Within r²SCAN with HSE06 band edges, a substitutional N impurity at the O site (N_O) in orthorhombic SrZrO3 [Pnma, #62] (site 8d at 0.21 0.54 0.71) (remark: further charges may be stable) is found to have a transition level above valence band (+3/+2) of 1.38 eV, a transition level below conduction band (+3/+2) of 3.93 eV, a transition level above valence band (+2/0) of 1.85 eV, a transition level below conduction band (+2/0) of 3.46 eV, a transition level above valence band (0/-1) of 2.15 eV and a transition level below conduction band (0/-1) of 3.16 eV. Within r²SCAN with HSE06 band edges, interstitial Sn in In4Sn3O12 [P1] (remark: further charges may be stable) is found to have a transition level above valence band (+1/0) of 2.74 eV and a transition level below conduction band (+1/0) of 0.01 eV. An O vacancy (V_O) in trigonal Bi2Mg4O9 [P-3c1, #165] (site 12g at 0.03 0.37 0.92) was studied in r²SCAN with HSE06 band edges (remark: further charges may be stable), where its transition level above valence band (+2/+1) equals 1.17 eV, its transition level below conduction band (+2/+1) equals 1.68 eV, its transition level above valence band (+1/0) equals 1.76 eV and its transition level below conduction band (+1/0) equals 1.09 eV. Within hybrid DFT (HSE06), a substitutional Al impurity at the B site (Al_B) in hexagonal BN (remark: some electrons of Al_B(-2) may be the host's own) is found to have a transition level above valence band (0/-2) of 5.18 eV and a transition level below conduction band (0/-2) of 0.38 eV.